Calculated properties

Formula & Symmetry & Functional & λe-ph \\
\hline
SrAg2In & Pmma, no. 51 & linear response in PBEsol & 0.39 \\